When the aqueous cleavage of the Zn-O bond of Zn(OH)(H2O)2-OZn(OH)(H2O)2 (a cluster model of an oxide of In, Ga, Zn or Sn, such as IGZO or ITO) by HF (3 further explicit waters, etchant at 1 mol/L, a path on which the metal first binds the new group) is calculated with r2SCAN-D4/SMD//B3LYP-D4 (remark: this method missed its lab check; the metal has fewer neighbors than in many solids, so may react far more easily than its film; the metal may hold too few waters; ωB97M-V's barriers on metals are below measured ones; forms with a further bridge, which can be much lower, were left out), the Gibbs energy of activation at 25 °C taken as the largest increase from the reactants or any preceding minimum is 30.3 kJ/mol and the common logarithm of the transition-state theory (TST) rate per bond per second in 1 molar etchant at 25 °C is 7.5.

When C on Si's site next to Cl on C's site in 4H-SiC (P63mc) (4H polytype, charge +3, Cs symmetry, local vibrational mode: the highest of 4) is calculated with RPBE at r2SCAN's lattice (remark: may lie within the host's longitudinal optical band), the harmonic frequency ω is 1011 1/cm.